- ZnMnNiO4 [P4322]: PBE+U magnetic moment per atom 0.1 μB/atom [experimental value: ZnMnNiO4 (spinel, Fd-3m): saturation moment per atom 0.124 μB]
- ScMnAl2O6 [#7]: PBE+U magnetic moment per atom 0.4 μB/atom